Calculated properties

1. Ca2MgZn4Ge3 (space group P-4m2, No. 115), substitutional silver on the magnesium site, site fraction 1/4: DFT-PBEsol electronic density of states near the Fermi level (within about 0.4 eV) 0.214 states/eV per atom
2. Nb3Mo3PtAl (space group R3, No. 146): hybrid DFT (HSE06) electronic density of states near the Fermi level (within about 0.4 eV) 0.754 states/eV per atom